{"compound": "m-hafnia", "system": "Ba(Hf)-N(O) pair, charge +2, at a 3-fold site of O, C1 symmetry, local vibrational mode: the highest of 2, mainly a stretch of O-N", "method": "RPBE at r2SCAN's lattice", "remark": "its lab check passed, but had no case like this", "harmonic wavenumber [cm-1]": 1085}
{"compound": "H_i in a-Ga-Zn-O (Ga:Zn = 2:1)", "method": "HSE06 (relaxed in HSE06)", "remark": "a learned potential made the glass; not checked against measurements; leaves out levels buried in the valence band; some of its traps are shallow in r2SCAN, and may ionise in a larger cell", "standard deviation over sites of the filled Kohn-Sham defect level (charge -1, as a hydroxyl beside two trapped electrons) [eV]": 0.43}
{"compound": "pentatitanium trisilicide (Ti5Si3)", "space_group": "P63/mcm", "system": "jump of one matrix titanium atom into an adjacent vacant titanium site, Ti(6g) → equivalent site, jump length 3.16 Å, fractional displacement (0, 0.25, 0.5)", "method": "PBEsol + a wind-force scattering model", "remark": "the same calculation in r2SCAN missed its lab check; may be far off, as the crystal has few carriers; not relaxed in its magnetic state; its sign is often wrong in transition metals", "electron-wind coefficient K, the wind's effective charge times the resistivity (negative if pushed along the electron flow) (current along the jump) [μΩ cm]": 108}
{"compound": "Al(CH3)Br2* on Al/Sc-terminated Al3Sc(111)", "method": "r2SCAN+rVV10//rev-vdW-DF2", "remark": "the same calculation in rev-vdW-DF2 missed its lab check; some starts fell apart, so it may be short-lived", "adsorption energy (negative if bound) [eV]": -1.97, "formation energy (against Al(s), HBr(g), CH4(g) and H2(g)) [eV]": -3.52}
{"compound": "Al(CH3)2I(a) → Al(CH3)I(a) + CH3(a) on the molybdenum (111) surface", "method": "rev-vdW-DF2", "Al-C distance in the transition state (breaking bond) [Å]": 2.63, "magnitude of the transition state's imaginary frequency (rigid slab) [cm-1]": 52, "net Bader charge on the adsorbate in the transition state [e]": -0.45, "zero-point correction to the forward barrier [eV]": -0.03}
{"compound": "In2O3 in the amorphous state", "system": "In atom (bonded to 5 O; 3.12 Å from the defect) at interstitial H (charge -1; as H on metal; nearest metals In at 1.8 Å, In at 2.0 Å, In at 3.1 Å, In at 3.4 Å and In at 3.4 Å)", "method": "r2SCAN meta-GGA", "remark": "not checked against measurements; a learned potential made the glass; usually not the lowest form at this charge; includes a lasting rearrangement of the glass; without the cell's charged background, about 0.2 eV higher per unit of positive charge; with the core hole its sign may differ", "initial-state In 1s binding-energy shift (relative to its element's mean in the defect-free film) [eV]": 0.02, "initial-state In 1s binding-energy shift (relative to the same atom without the defect) [eV]": -0.11}
{"compound": "non-crystalline TiO2 with 4.1 surface OH groups per square nanometer", "system": "HfCl4 adsorbed, surface cell area 1.46 nm²", "method": "transition-state theory on ωB97M-V//r2SCAN+rVV10", "remark": "not checked against measurements; one patch of a glass that a learned potential made", "Arrhenius activation energy of molecular desorption (250 °C) [eV]": 2.09, "log10 of the rate constant of molecular desorption in s⁻¹ (150 °C)": -7.3, "log10 of the rate constant of molecular desorption in s⁻¹ (250 °C)": -2.5, "log10 of the rate constant of molecular desorption in s⁻¹ (350 °C)": 0.7, "log10 of the rate constant of molecular desorption in s⁻¹ (450 °C)": 3.0}
{"compound": "C", "space_group": "Fd-3m", "system": "Al on C's site next to B on C's site, charge 0, C3v symmetry, local vibrational mode: the only one, 2-fold degenerate", "method": "r2SCAN meta-GGA", "share of the mode's kinetic energy (on the defect's B)": 0.27, "share of the mode's kinetic energy (on a C 1.52 Å from the defect's B, the highest in share of 3 such)": 0.14, "share of the mode's kinetic energy (on a C 1.52 Å from the defect's B, the 2nd highest in share of 3 such)": 0.14, "share of the mode's kinetic energy (on a C 1.52 Å from the defect's B, the 3rd highest in share of 3 such)": 0.14}
{"compound": "AlN(10-10) with 1 ML NH2 atop surface Al and 1 ML H atop surface N (one per site)", "system": "band of the bend of NH bonded to three Al (the 3rd highest in wavenumber of 3 such; 2 modes per cell) at the reacting site after the step N-H* + HfCl4 → N-HfCl3* + HCl, 0.9 nm² surface cell", "method": "r2SCAN+rVV10", "remark": "noisy force constants; the product may have lower forms", "harmonic wavenumber of the band's lowest mode [cm-1]": 923, "harmonic wavenumber of the band's highest mode [cm-1]": 955, "harmonic wavenumber (as seen by a field normal to the surface) [cm-1]": 940, "harmonic wavenumber (as seen by a field parallel to the surface) [cm-1]": 930}
{"compound": "zincblende InAs", "system": "Br-on-As substitution", "method": "r2SCAN+rVV10 with HSE06 band edges", "remark": "this method missed its lab check", "highest stable charge [e]": 2, "lowest stable charge [e]": 0.00}
{"compound": "silicon (Si)", "space_group": "Fd-3m", "system": "primary knock-on silicon atom, T = 0 K, 144 atoms, CN = 4 (Si), initial velocity along [-0.04 -0.73 1], 35° off the PKA→bonded neighbor vector, impact parameter b = 0.6 Å to Si 3.8 Å ahead", "method": "r2SCAN molecular dynamics", "greatest kinetic energy of any other atom (after a recoil of 20.6 eV) [eV]": 4.4, "greatest kinetic energy of any other atom (after a recoil of 24.8 eV) [eV]": 5.0, "greatest kinetic energy of any other atom (after a recoil of 27.1 eV) [eV]": 5.2, "greatest kinetic energy of any other atom (after a recoil of 29.7 eV) [eV]": 5.5}
{"compound": "the gas-phase ion-pair formation e⁻ + Mo(NtBu)2H → Mo(NtBu)2⁺ + H⁻ + e⁻", "method": "B2GP-PLYP-D3(BJ)//ωB97X-D3(BJ)", "remark": "not checked against measurements; spin-contaminated", "thermochemical threshold energy at 0 K [eV]": 9.14}
{"compound": "amorphous Hf2Si2O5N2", "system": "reaction Hf-O + H2O → Hf-OH + H-O of one molecule with one Hf-O bond, at one 2.02 Å bond picked for a low transition state, with the attacked Hf bonded to 3 O and 2 N, and the leaving O to 3 Hf at angles of 122° and 133° to the bond, at the transition state", "method": "r2SCAN+rVV10", "remark": "a learned potential made the glass; other bonds change too; the attacked bond doesn't fully break", "imaginary wavenumber with the rest of the glass held still [cm-1]": 750, "distance from the attacked Hf to the leaving O [Å]": 2.06, "distance from the attacked Hf to the molecule's O [Å]": 2.46, "distance from the molecule's O to the transferred H [Å]": 1.21, "distance from the leaving O to the transferred H [Å]": 1.22}
{"compound": "β-silicon nitride", "system": "As(N), charge -3, spin 1/2, on the N site with 3 Si at a mean 1.74 Å, about C1 symmetry, nucleus: Si with 3 N at 1.86 to 1.88 Å, 2.67 Å from the atom with the most spin", "method": "DD-PBE0 on HSE06 geometries", "remark": "this charge is never the stable one", "net spin on the atom (in its Voronoi cell) [electrons]": 0.115}
{"compound": "HfO2:(In,Nb) in the polar Pca2₁ phase, on 6.25% and 6.25% of cation sites respectively", "system": "0 GPa, one Hf28In2Nb2O64 quasirandom supercell, spatially uniform +P to −P switching, cross-plane oxygen motion through Pbcm", "method": "r2SCAN+rVV10", "volume per cation site (at the transition state) [Å³]": 32.32, "calculated band gap (at the transition state) [eV]": 3.75}
{"compound": "initially bare TiN(100), after adsorbing 22.4 O per nm²", "system": "removal of one surface atom as TiO2(g), 0.71 nm² cell", "method": "r2SCAN+rVV10", "remark": "not checked against measurements; a rebuilt layer, which a real surface needn't reach; an upper bound; the slab may be too thin", "removal energy (at the easiest site found, with any ligands taken from the surface) [eV]": 8.51}
{"compound": "amorphous phase of In-Ga-Zn-O with 4:2:3 cation stoichiometry", "system": "H atom (of a hydroxyl; nearest O at 1.008 and 1.60 Å; its O has Ga at 2.11 Å (which has 6 O), In at 2.18 Å (6 O), In at 2.51 Å (6 O)) at interstitial H (charge +1; as a hydroxyl; nearest metals Ga at 2.5 Å, In at 2.5 Å, In at 2.6 Å, Ga at 2.7 Å and In at 2.8 Å)", "method": "r2SCAN meta-GGA", "remark": "such values missed their lab check, which had only other elements; a learned potential made the glass", "quadrupole coupling C_Q of ²H [MHz]": 0.173, "field-gradient asymmetry η": 0.08}
{"compound": "fifth transition state in the aqueous cleavage of the Si-N bond of Si(OSiH3)2(NH2)-NHSiH3 (a cluster model of silicon oxynitride) by HF2⁻", "system": "3 further explicit waters, etchant at 1 mol/L, associative path; at this point: Si-N breaks", "method": "B3LYP-D4/C-PCM", "Si-N distance (bond to the leaving group) [Å]": 2.718, "magnitude of the imaginary frequency [cm-1]": 71}
{"compound": "Dy-doped wurtzite GaN with Dy on 8.33% of cation sites", "system": "fully relaxed, single Ga44Dy4N48 SQS", "method": "DFT (PBEsol)", "remark": "not checked against measurements", "lattice constant a [Å]": 3.236, "lattice constant c [Å]": 5.222}
{"compound": "InGaZnO4 in the amorphous state", "system": "O atom (neighbours Ga at 1.83 Å (which has 4 O), Zn at 1.91 Å (3 O), In at 2.03 Å (3 O); 2.98 Å from the defect) at an O vacancy holding one H (charge 0; as H on metal; the missing O was bonded to 3 In and 1 Zn; nearest metals In at 2.1 Å, Zn at 2.3 Å, In at 2.5 Å, In at 2.8 Å and Ga at 3.0 Å)", "method": "HSE06 on r2SCAN geometries", "remark": "not checked against measurements; a learned potential made the glass; this form is never the stable one in HSE06", "isotropic ¹⁷O hyperfine coupling [MHz]": -39.3, "principal ¹⁷O hyperfine value (smallest in size) [MHz]": -26.9, "principal ¹⁷O hyperfine value (middle in size) [MHz]": -27.0, "principal ¹⁷O hyperfine value (largest in size) [MHz]": -64.0}
{"compound": "Ru(0001), with a full layer of H in fcc hollows", "system": "N atom (bonded to 3 C; one of 2 alike) of intact adsorbed 1,3-dimethylimidazol-2-ylidene, coverage 0.99 per nm²", "method": "PBEsol ΔSCF on r2SCAN+rVV10 geometries", "remark": "not checked against measurements; at best metastable, as a reacted form is lower; the hole is probably overscreened in this small cell", "core-level N 1s binding-energy shift (relative to N bonded to 3 C in gaseous IMe, after adding the adsorbate-free surface's work function) [eV]": -0.14}
{"compound": "Al,Si-codoped m-HfO2 (P21/c), 12.5% Al and 6.25% Si per cation site, compensating V_O on 3.12% of O sites", "system": "fully relaxed, single Hf26Al4Si2O62 SQS", "method": "HSE06 hybrid DFT", "remark": "not checked against measurements", "calculated band gap (counting any defect levels) [eV]": 5.82}
{"compound": "sapphire (aluminum oxide)", "system": "Si(Al)-O(i) pair, charge state -1", "method": "r2SCAN meta-GGA", "remark": "such values missed their lab check, which had only other elements", "initial-state Al 2p binding-energy shift from the perfect crystal (one atom 1.5 Å from the defect's centre) [eV]": -0.17, "initial-state Al 2p binding-energy shift from the perfect crystal (one atom 2.0 Å from the defect's centre) [eV]": -0.19, "initial-state Al 2p binding-energy shift from the perfect crystal (one atom 2.1 Å from the defect's centre) [eV]": -0.13, "initial-state Al 2p binding-energy shift from the perfect crystal (one atom 2.3 Å from the defect's centre) [eV]": -0.20, "initial-state Al 2p binding-energy shift from the perfect crystal (one atom 2.7 Å from the defect's centre) [eV]": -0.33, "initial-state Al 2p binding-energy shift from the perfect crystal (one atom 4.2 Å from the defect's centre) [eV]": -0.23}
{"compound": "pristine tetragonal SrTiO3(001) with SrO termination", "system": "etch step *OH + *OH → *O + H2O(g) (H2O forming from OH and a neighbouring OH; once the site has reacted with 2 HF), 1.21 nm² supercell", "method": "ωB97M-V//r2SCAN+rVV10", "remark": "not checked against measurements; the initial surface may have a lower form", "reaction energy (to the separated products) [eV]": 1.96, "reaction energy (to the adsorbed products, before desorption) [eV]": 0.88}
{"compound": "Mo native oxide, modeled as a-MoO3 with 4.1 OH/nm²", "system": "reaction [C2H5O]* + MoCl5 → Cl* + [C2H5O]MoCl4 at a full inhibitor layer of ethanol (bound by EtOH + OH* → C2H5O* + H2O; 3.4 per nm²), less one molecule per cell,, 1.46 nm² supercell, gas pressure 10 Pa", "method": "transition-state theory on optB88-vdW//r2SCAN+rVV10", "remark": "not checked against measurements; in the adsorbed product the ligand only bridges to the surface; one patch of a glass that a learned potential made; with estimated vibrations", "log10 of the net rate per site in s⁻¹, ignoring competing reactions (250 °C)": 4.0, "log10 of the net rate per site in s⁻¹, ignoring competing reactions (400 °C)": 3.5, "log10 of the net rate per site in s⁻¹, ignoring competing reactions (550 °C)": 2.7}
{"compound": "tantalum (Ta)", "space_group": "Im-3m", "system": "substitutional Ge on the Ta site at the 1/2⟨111⟩ edge dislocation, Burgers vector b = 1/2⟨111⟩, ξ = ⟨112⟩, glide on (110), linear defect density of 1 per 8.0 Å", "method": "RPBE on PBEsol geometries", "remark": "the same calculation in r2SCAN missed its lab check", "binding energy to the dislocation (positive if they attract) [eV]": 0.77}
{"compound": "F-atom loss on electron ionization of gaseous SnHF (products: SnH⁺ + F + 2 e⁻)", "method": "ωB97M-V//ωB97X-D3(BJ)", "remark": "not checked against measurements", "thermochemical threshold energy at 0 K [eV]": 12.19}
{"compound": "the gas-phase reaction Co2(CO)8 → 2 Co(CO)4", "method": "rev-vdW-DF2//PBE0-D3(BJ)", "remark": "not checked against measurements", "dissociation enthalpy at 298 K [kJ/mol]": 146.6}
{"compound": "C16 copper dialuminide", "system": "Mo(Al)", "method": "RPBE", "remark": "not checked against measurements", "relaxation volume [Å³]": -3.6, "slope of the formation energy with tensile biaxial strain in the (001) plane [meV/%]": -2, "slope of the formation energy with tensile strain under uniaxial stress along [100] [meV/%]": -1}
{"compound": "Y,Si-codoped t-ZrO2 (P42/nmc) with 12.5% Y and 6.25% Si on the cation sublattice and 3.12% of O sites vacant for charge compensation", "system": "fully relaxed, single Zr26Y4Si2O62 SQS", "method": "r2SCAN+rVV10", "mean Bader charge of Y [e]": 2.26, "mean Bader charge of Zr [e]": 2.69, "mean Bader charge of Si [e]": 3.31, "mean Bader charge of O [e]": -1.38}
{"compound": "zinc-blende cadmium sulphide", "system": "B(S)", "method": "r2SCAN with HSE06 band edges", "transition level above valence band (+3/+1) [eV]": 1.33, "transition level below conduction band (+3/+1) [eV]": 0.78, "transition level above valence band (+1/-1) [eV]": 1.75, "transition level below conduction band (+1/-1) [eV]": 0.36}
{"compound": "gas-phase dissociative ionization e⁻ + Mo(NtBu)2(OH)2 → Mo(NtBu)(OH)2 + NtBu⁺ (rearranged) + 2 e⁻", "method": "r2SCAN-D4//ωB97X-D3(BJ)", "remark": "not checked against measurements; a ground state's spin is unsure", "thermochemical threshold energy at 0 K [eV]": 10.65}